First-principles data

crystal	space group	system	functional	result	experiment
bcc In	-	-	DFT (PBE)	lattice parameter a 3.823 Å; density 6.826 g cm⁻³; mean nearest-neighbour (NN) spacing 3.311 Å; mean bond length at the In site for 8-fold coordination 3.311 Å	In (face-centred tetragonal, I4/mmm): density 7.3 g/cm³ (293.2 K)
In$_{4}$SeS$_{3}$	Pm, no. 6	N dopant on a Se site, 1 in 4	r2SCAN meta-GGA	lattice parameter a 4.632 Å; b lattice parameter 3.971 Å; unit cell dimension c 10.72 Å; avg. dopant–NN distance (3 neighbors) 2.120 Å; relative change in mean atomic volume -3.852 %	-
tantalum niobium phosphide TaNbP$_{2}$	Pmm2, no. 25	Hf dopant on a Ta site (site 3 of 4), 12.5% Hf	DFT (PBE)	lattice parameter a 3.342 Å; b lattice parameter 3.357 Å; unit cell dimension c 22.93 Å; avg. dopant–NN distance (6 neighbors) 2.581 Å; relative change in mean atomic volume 0.812 %	-
rocksalt LuS	Fm$\bar{3}$m, no. 225	-	DFT (PBE)	lattice parameter a 5.379 Å	a = 5.35 Å (cubic)
tetragonal rutile VO$_{2}$	-	Bi dopant on a vanadium site, under +2.4% of biaxial strain in the (001) plane, 25% Bi	DFT (PBE)	lattice parameter a 4.696 Å; unit cell dimension c 3.098 Å; avg. dopant–NN distance (6 neighbors) 2.240 Å; relative change in mean atomic volume 10.46 %	-
tantalum niobium carbide TaNb$_{3}$C$_{3}$	R3m, no. 160	Mo dopant on a Nb site (site 2 of 3), under +1.5% of biaxial strain in the (0001) plane (on the ordered crystal's own axes), 1 in 12	DFT (PBE)	lattice parameter a 3.187 Å; unit cell dimension c 30.28 Å; avg. dopant–NN distance (3 neighbors) 2.149 Å; relative change in mean atomic volume -0.552 %	-
LuScPt2Bi2	R3m	Au substituting for Pt (next to 4 Bi, 3 Lu and 1 Sc), 1 in 8	r2SCAN meta-GGA	lattice parameter a 4.654 Å; unit cell dimension c 22.83 Å; avg. dopant–NN distance (8 neighbors) 2.904 Å; relative change in mean atomic volume 1.319 %	-
Al2AsSb	R3m	-	DFT (PBE)	lattice parameter a 4.230 Å; unit cell dimension c 20.77 Å; density 3.879 g cm⁻³; mean nearest-neighbour (NN) spacing 2.542 Å; shortest interatomic distance d$_{min}$ 2.488 Å	-
Ag4SSe	Amm2	Bi substituting for S, 1 in 4	DFT (PBE)	lattice parameter a 8.020 Å; b lattice parameter 4.492 Å; unit cell dimension c 8.046 Å; avg. dopant–NN distance (5 neighbors) 2.929 Å; relative change in mean atomic volume 2.108 %	-
titanium cobalt palladium germanide Ti$_{3}$CoPd$_{2}$Ge$_{3}$	Amm2, no. 38	-	DFT (PBE)	lattice parameter a 3.736 Å; b lattice parameter 11.45 Å; unit cell dimension c 6.381 Å; density 7.703 g cm⁻³; mean nearest-neighbour (NN) spacing 2.495 Å; shortest interatomic distance d$_{min}$ 2.371 Å	-
magnesium zinc oxide MgZn$_{3}$O$_{4}$	P3m1, no. 156	Al dopant on a Zn site (site 3 of 6), 5.56% Al	DFT (PBE)	lattice parameter a 3.292 Å; unit cell dimension c 21.04 Å; avg. dopant–NN distance (4 neighbors) 1.812 Å; relative change in mean atomic volume -0.032 %	-
Ge$_{2}$SiN$_{4}$	Pm, no. 6	-	DFT (PBEsol)	lattice parameter a 7.907 Å; b lattice parameter 3.024 Å; unit cell dimension c 7.913 Å; density 4.647 g cm⁻³; mean nearest-neighbour (NN) spacing 1.786 Å; conventional unit-cell parameter β 120.0 °	-
TiMoAl$_{4}$ intermetallic	Amm2, no. 38	Zn dopant on an Al site (site 3 of 4), 1 in 24	r2SCAN meta-GGA	lattice parameter a 3.997 Å; b lattice parameter 3.826 Å; unit cell dimension c 11.96 Å; avg. dopant–NN distance (12 neighbors) 2.800 Å; relative change in mean atomic volume -0.250 %	-
Ge3Si3N8	Pm	-	DFT (PBE)	lattice parameter a 7.875 Å; b lattice parameter 3.014 Å; unit cell dimension c 7.881 Å	-
chalcopyrite InCuSe$_{2}$	I$\bar{4}$2d, no. 122	Si dopant on an In site, 12.5% Si	r2SCAN meta-GGA	lattice parameter a 5.789 Å; unit cell dimension c 11.60 Å; avg. dopant–NN distance (4 neighbors) 2.467 Å; relative change in mean atomic volume -1.125 %	-
InGaNAs	P3m1	-	DFT (PBEsol)	lattice parameter a 3.746 Å; unit cell dimension c 6.188 Å; density 6.039 g cm⁻³; mean nearest-neighbour (NN) spacing 2.131 Å; shortest interatomic distance d$_{min}$ 1.948 Å	-